First-principles data

gaseous PdF2⁺, quartet, cation of: palladium difluoride by ωB97X-D3(BJ) (remark: a ground state's spin is unsure) → Pd–F distance (center to ligand) 1.784 Å, bond angle ∠(F–Pd–F) 180 deg
the reactant complex of the gas-phase abstraction SnCl2 + H → SnCl + HCl, doublet by ωB97X-D3(BJ) → interatomic distance R(Sn-Cl) for the bond cleaved during the reaction 2.32 Å, Mayer bond order of the Sn–Cl bond broken in the reaction 1.00, H–Cl distance (bond formed in the reaction) 3.27 Å, MBO of the H–Cl bond that forms in the reaction 0.03
β-Si3N4(0001) slab covered with 6.0 F/nm² and 6.0 NH/nm², etch step (*N)2SiF2 + HF(g) → (*N)SiF3 + *NH (HF breaking the Si-N back bond; once the site has reacted with 1 HF; the site also has a dative bond to *NH2), 1.50 nm² cell by HSE06-D3(BJ)//r2SCAN+rVV10 with a ωB97M-V cluster correction (remark: r2SCAN+rVV10 missed its lab check on barriers; a lower adsorbed state, with the proton already passed, may exist) → E_act (adsorbed reactants → TS) 1.07 eV
lanthanum ditelluride [No. 28], r2SCAN structure, axes b < a < c by HSE06 hybrid DFT (remark: without dispersion, so weakly bound layers or chains may lie too far apart; its Fermi surface is small, so slight doping could change this greatly) → ρ₀λ product along a (constant mean free path approximation) 535 ×10⁻¹⁶ Ω m², ρ₀λ product along b (constant mean free path approximation) 959 ×10⁻¹⁶ Ω m², resistivity–mean free path product for transport along c, constant-λ approximation 3990 ×10⁻¹⁶ Ω m², ρλ product (constant mean free path, from the direction-averaged conductivity) 949 ×10⁻¹⁶ Ω m²
gas-phase protolysis ScCp3 + HI → ScCp2I + CpH by r2SCAN-D4//ωB97X-D3(BJ) (remark: the same calculation in ωB97M-V missed its lab check on activation energies) → enthalpic barrier at 298 K from infinitely separated reactants along the singlet reaction path -3.8 kJ/mol
the reaction H2* + Cl* → HCl* + H* on Ru/Si-terminated CsCl-type RuSi(110) by harmonic transition-state theory on rev-vdW-DF2 (remark: this method missed its lab check on barriers) → log10 of the forward rate constant in s⁻¹ at 200 °C, per site at unit coverages 5.2, log10 of the forward rate constant in s⁻¹ at 300 °C, per site at unit coverages 6.4, log10 of the forward rate constant in s⁻¹ at 400 °C, per site at unit coverages 7.3, common logarithm of the rate constant of the back reaction in s⁻¹ per site, at 300 °C and unit coverages 11.0
gaseous C2F, name: fluoroethynyl radical by binary-encounter-Bethe (BEB) theory on Hartree-Fock orbitals with an ωB97M-V threshold (remark: not checked against measurements) → total electron impact ionisation cross-section at 12 eV 0.0270 Å², total electron impact ionisation cross-section at 15 eV 0.445 Å², total electron impact ionisation cross-section at 20 eV 1.23 Å², total electron impact ionisation cross-section at 30 eV 2.44 Å², total electron impact ionisation cross-section at 50 eV 3.71 Å², total electron impact ionisation cross-section at 70 eV 4.12 Å²
WOI3 [No. 58] by rev-vdW-DF2 (remark: open d shells are described poorly without a U; only collinear orders in a small cell were searched) → net magnetic moment per f.u. 0.00 Bohr magnetons, maximum local moment m_max 0.67 Bohr magnetons
hydrogen interstitial in low-density a-InGaZnO4 with a density of 4.75 g cm⁻³, charge -1, with H bonded to In at 1.88 Å, In at 2.05 Å, and 2.49 Å from the nearest O by r2SCAN meta-GGA (remark: a learned potential made the glass; this method's wavenumbers just missed their lab check) → largest harmonic wavenumber of the hydrogen vibrations 1418 cm-1, net charge on H by Bader partitioning -0.48 e
a-SiO2 with an OH site density of 4.1 sites/nm², tetraisopropoxohafnium adsorbed on a full inhibitor layer of (dimethylamino)trimethylsilane (bound by SiMe3(NMe2) + H* → SiC3H9* + C2H7N; 2.8 per nm²), 1.45 nm² cell, gas at 10 Pa by transition-state theory on ωB97M-V//r2SCAN+rVV10 (remark: not checked against measurements; one patch of a glass that a learned potential made; the slab has a lower form; with estimated vibrations) → log10 of the equilibrium fractional coverage by the intact molecule at 250 °C, ignoring reactions -7.9
W at the coincidence interface of Rh(111) with Si-terminated 3C-SiC(111), substituting on the most open Rh site, one solute atom per 0.75 nm², matched at 4:3 surface cells, rotated by 30°, SiC strained by 0.7% and 0.7% by r2SCAN meta-GGA (remark: not checked against measurements; an idealized interface, with no sites tried inside the SiC) → segregation energy relative to a substitutional site in bulk Rh (negative = favorable segregation) 1.26 eV
O2 on the TiN(111) surface passivated by a complete layer of NH where the next N layer would be, coverage 1.08 per nm², intact by r2SCAN+rVV10 (remark: an idealized termination; a bond of the surface opens) → shortest O_ads–Ti_surf bond distance 1.84 Å, largest change in O-O bond length on adsorption 0.263 Å
HfCu2P2 [No. 164], r2SCAN structure by r2SCAN + Boltzmann transport with a constant mean free path (remark: not checked against measurements) → orbital contribution to the transverse MR ratio (3-axis avg., B·λ = 100 T·nm) 2.6 %, orbital contribution to the transverse MR ratio (3-axis avg., B·λ = 1000 T·nm) 94 %, orbital contribution to the longitudinal magnetoresistance at Bλ = 100 T nm, averaged over x, y and z 1.1 %, orbital contribution to the longitudinal magnetoresistance at Bλ = 1000 T nm, averaged over x, y and z 28 %
baddeleyite-type hafnium(IV) oxide, point defect P(O), threefold O site, charge +5, P relaxed off the site, like an interstitial beside a vacancy by GGA-PBEsol → shortest P–Hf distance among the neighbors of P and of its initial site 2.55 Å, longitudinal spring constant between phosphorus and its nearest hafnium atom among the neighbors of its relaxed and initial positions 10.0 eV/Å², distance r(P–O) to the 4th nearest O (counting atoms neighbouring P or its site before relaxation) 2.68 Å, P–O bond-stretching force constant (4th closest O atom among the neighbours of P and of its original site) -0.3 eV/Å², interatomic distance from P to its 2nd nearest Hf among the neighbours of P and of its original site 2.77 Å, P–Hf stretching force constant for the 2nd nearest Hf atom among the neighbors of P and of its initial site 5.8 eV/Å²
amorphous In-Ga oxide (In:Ga = 1:2), O atom (bonded to 3 Ga at 1.88 to 1.94 Å), defect-free, quenched sample 1 by r2SCAN meta-GGA (remark: such values missed their lab check; a learned potential made the glass) → ¹⁷O quadrupole coupling C_Q (eQV_zz/h) 6.46 MHz, asymmetry η_Q of the quadrupole coupling tensor 0.22
dissociative electron attachment to gas-phase MoH5 yielding MoH4⁻ + H by r2SCAN-D4//ωB97X-D3(BJ) (remark: not checked against measurements) → reaction threshold energy from thermochemistry at 0 K 0.94 eV
a-GaZnO (Ga:Zn = 5:1), Ga atom (bonded to 5 O at 1.87 to 1.94 Å), defect-free, quenched sample 1 by HSE06 on r2SCAN geometries (remark: such values missed their lab check; a learned potential made the glass) → quadrupole interaction constant C_Q of the ⁷¹Ga nucleus 12.2 MHz
single N atom inserted into amorphous Ta36Si14N50, in one cell, at the highest saddle of the easiest endless path, with nearby atoms Si 2.03, Ta 2.09, Ta 2.09, Si 2.19, Si 2.20, Ta 2.51 Å away, without zero-point energy by RPBE on rescaled r2SCAN geometries (remark: not checked against measurements; exchange with the host's own atoms wasn't searched, and may be easier; for H in metallic glasses such barriers are mostly above the measured ones; a learned potential made the glass) → activation energy for permeation per atom relative to N2 gas 1.43 eV, activation barrier for diffusion 2.58 eV
clean Ru(0001), reaction Ru(tmm)(CO)3 → C7H5O3Ru* + H* (by C-H scission; Ru(tmm)(CO)3 = tricarbonyl(trimethylenemethane)ruthenium) at a full inhibitor layer of trimethoxy(propyl)silane (bound by Si(nPr)(OMe)3 → SiC6H15O3* + ½ H2; 1.9 per nm²), 1.57 nm² cell, gas at 10 Pa by transition-state theory on r2SCAN+rVV10 (remark: not checked against measurements; an unconfirmed saddle; the inhibitors move aside, over an unknown barrier; with estimated vibrations) → Arrhenius activation energy at 250 °C, relative to the adsorbed state 0.55 eV, log10(ν / s⁻¹) of the reaction out of the adsorbed state at 250 °C 12.5, log10(k/s⁻¹) from the adsorbed state at 250 °C 7.2, log10(k_rev/s⁻¹) at 250 °C 6.0, log10 of the reactive sticking coefficient at 250 °C -6.2
gas-phase ion-pair formation e⁻ + Ir(Me-amd) → Ir⁻ + Me-amd⁺ (rearranged) + e⁻, Me-amd: N,N'-dimethylacetamidinato by r2SCAN-D4//ωB97X-D3(BJ) (remark: not checked against measurements) → reaction threshold energy from thermochemistry at 0 K 9.69 eV
the reaction SiH2Cl2* → SiHCl2* + H* on Si-terminated NbSi2(10-12) by r2SCAN+rVV10//rev-vdW-DF2 (remark: the same calculation in rev-vdW-DF2 missed its lab check) → activation energy from the adsorbed reactant 0.03 eV, TS energy vs. gas-phase reactant -0.90 eV
the reaction RuH2(PF3)* → RuH2* + PF3* on Al-terminated RuAl(100) by rev-vdW-DF2 (remark: this method puts whole depositions too far uphill; an adsorbate has partly split) → reaction energy relative to isolated adsorbed species, without coadsorbate interactions 0.27 eV
O vacancy in the vicinity of the a-SiO2/a-HfO2 interface, 2.0 Å into the amorphous HfO2 from interface 1, total charge 0, reaction: among the atoms of the O vacancy + H2, a step that breaks Hf-H, Hf-O, Hf-H, Hf-O, Hf-O and Hf-H and forms Hf-O, Hf-H, Hf-O, Hf-O, Hf-O, Hf-O, Hf-H, Hf-H and O-Si by HSE06 hybrid DFT (remark: one path at one site in one model; may include a change elsewhere in the stack; the start differs between HSE06 and r2SCAN; not checked against measurements) → E_IS relative to neutral site + H2(g) -0.53 eV
AlN in non-crystalline form, one H2O molecule, at one cell's lowest site, centred 2.15 Å from the nearest atom of the undisturbed glass, closest contact H to N 1.44 Å by PBE0-D3(BJ) on r2SCAN+rVV10 geometries (remark: not checked against measurements; a learned potential made the glass; for the intact gas, which may also react with the glass) → E_sol (vs. free gas, < 0 if bound) 0.24 eV
the reaction CuI* + H* → Cu* + HI* on Cu(111) by RPBE//rev-vdW-DF2 (remark: probably too high; no saddle, and the path may rise further) → ΔE_max of the proposed path vs. separately adsorbed reactants 1.49 eV
hydrogenated amorphous silicon carbide (SiC:H) with 42% H (modelled as Si40C44H60), reaction Si-H + H2 → Si-H + H2 of one molecule with one Si-H bond, at one 1.48 Å bond picked as typical, with the attacked Si bonded to H at 1.48, C at 1.84, C at 1.88 and C at 1.95 Å, and the leaving H to 1 Si by PBE0-D3(BJ) on r2SCAN+rVV10 geometries (remark: the same calculation in r2SCAN+rVV10 missed its lab check on reaction energies; the glass is a bond-switching model; an exchange, so it measures only a rearrangement of the glass) → energy of reaction (referenced to the free gas and pristine glass, with the byproduct desorbed to the gas phase, negative when favorable) 0.00 eV
gaseous Ru(allyl)2, name: bis(allyl)ruthenium by ωB97M-V//ωB97X-D3(BJ) (remark: not checked against measurements) → vertical electron detachment energy of the anion 1.26 eV
wurtzite AlN with Ca on 8.33% of the cation sites and O on 8.33% of the anion sites, stress-free, one quasi-random Al44Ca4N44O4 cell by r2SCAN meta-GGA (remark: the same calculation in r2SCAN+rVV10 missed its lab check) → k_t² 8.6 %
polar o-phase (Pca21) ZrO2 (100) film with 6 layers of metal ions and vacuum on both sides, polar axis c, with 1 HF taken up on each face per 26 Å² cell by PBEsol on r2SCAN+rVV10 geometries (remark: not checked against measurements) → surface energy (mean of both faces, relative to the crystal and free HF at 0 K) 0.06 J/m², energy measured from the monoclinic (P21/c) bulk and a reservoir of free HF at 0 K 68.2 meV per cation, relative energy of the parent bulk polymorph, referenced to bulk monoclinic P21/c 52.3 meV per cation, average adsorption energy E_ads per HF molecule, referenced to the clean slab (negative if favourable) -2.244 eV
AlH(CH3)2Br* → AlH(CH3)Br* + CH3* on Al-terminated γ-TiAl(110) by rev-vdW-DF2 (remark: this method puts whole depositions too far uphill; a bond is so stretched that an adsorbate may be little more than its pieces) → reaction energy relative to isolated adsorbed species, without coadsorbate interactions 0.02 eV
wurtzite ZnO [P63mc], Se on O's site by DD-RSH-CAM → shortest Se–O bond length, q = +2 1.86 Å, off-center distance of the Se dopant, charge state +2 0.50 Å, shortest Se–Zn bond length, q = 0 2.31 Å, off-center distance of the Se dopant, charge state 0 0.07 Å
zincblende AlN with 8.33% of the cations replaced by Be and 8.33% of the anions by O, stress-free, one quasi-random Al44Be4N44O4 cell by r2SCAN+rVV10 → effective coordination number around O 3.1, mean O bond length 1.830 Å